Compound  Space group  Theory  Computed min. direct gap [eV]  Bandgap calculated with spin–orbit coupling (SOC) [eV]
SrYAgSe2S  Cmcm  HSE06  2.65  2.26